Simulation summary

substitutional Sb on the Hf site in amorphous Hf41Si11N48, site average by RPBE on r2SCAN geometries (remark: not checked against measurements; a learned potential made the glass; some hops differ from the host atom's; only 2 sites gave a value; sites were chosen for an easy hop of the host's atom) → solute–vacancy binding energy for an adjacent Hf vacancy (positive = attraction) -0.66 eV, activation energy of the vacancy hop relative to that of Hf itself (difference in barriers minus vacancy binding) 0.03 eV